DFT results

Calculations on ordered Ta1.5Nb0.5O5 [Pm] (under biaxial strain of -1.2% in the (001) plane) with DFT-PBE yield an electron effective mass m* of 0.58 m0. Calculations on silver aluminate (AgAlO2) [R3m] (3 GPa) with DFT (LDA) yield an electron effective mass m* of 0.36 m0. Calculations on sulfur (S) [P3_121] with DFT-PBEsol yield an electron effective mass m* of 1.39 m0. With DFT (LDA), we obtain for GeSiO4 [Cmmm] (+2% biaxial strain in the (001) plane) an electron effective mass m* of 0.34 m0. With DFT-PBEsol, we obtain for AlBN2 [P-4m2] ((100) plane strained biaxially by +2%, remaining dimensions unchanged) an electron effective mass m* of 0.42 m0. With DFT-r2SCAN, we obtain for chalcopyrite cadmium silicon phosphide (in the CdSiAs2 lattice) an electron effective mass m* of 0.12 m0. With DFT-r2SCAN, we obtain for Ge2Si [Imma] an electron effective mass m* of 0.23 m0. Calculations on H2TaNbO6 [R3] with DFT-PBE yield an electron effective mass m* of 0.72 m0. With DFT-PBEsol, we obtain for PbMgFeH6 [F-43m] an electron effective mass m* of 0.77 m0. Calculations on PZO (PbZrO3) [P4mm] (under biaxial strain of +2.4% in the (100) plane) with DFT-PBE yield an electron effective mass m* of 0.33 m0. With GLLB-SC, we obtain for ordered Ga0.5Al0.5N [Pmn2_1] (under biaxial strain of -3% in the (100) plane) an electron effective mass m* of 0.29 m0. Calculations on a sheet of GaSnSbS4 with DFT-r2SCAN yield an electron effective mass m* of 0.56 m0. Calculations on a two-dimensional (2D) nanosheet of germanium monoxide (GeO) with GLLB-SC yield an electron effective mass m* of 0.66 m0. With DFT-r2SCAN, we obtain for PdHgP4 [Pc] an electron effective mass m* of 0.46 m0. With PBE+D3, we obtain for GeSi2N4 [Pm] (under biaxial strain of -1% in the (100) plane) (remark: doubtful) an electron effective mass m* of 0.57 m0. With DFT-PBEsol, we obtain for BaZn2PAs [P3m1] an electron effective mass m* of 0.12 m0.